First-principles data

Compound & Space group & System & Method & Remark & Isotropic ¹⁷O hyperfine coupling a [MHz] & Axial ¹⁷O hyperfine coupling b (A∥ = a + 2b) [MHz] \\
\hline
α-alumina & R-3c, No. 167 & Zr–H complex (Zr_Al–H_i), charge +1, spin 1/2, about C1 symmetry, nucleus: O with 3 Al at 1.85 to 1.98 Å, 1 Zr at 2.01 Å and 1 H at 2.07 Å, 2.07 Å from the atom with the most spin, mean of 2 alike & r2SCAN on HSE06 geometries & this charge is never the stable one; in a test radical the isotropic part was over 25% off the all-electron value & -9.66 & -7.24 \\